Formula  Functional  Modulus of elasticity in shear [GPa]  Young's modulus of elasticity [GPa]  Transverse contraction ratio  Crystallographic density Dx [g/cc]  Bulk modulus of elasticity [GPa]  Universal anisotropic index
α-ThNi2P2  r²SCAN  59.5  158  0.33  8.62  147  1.3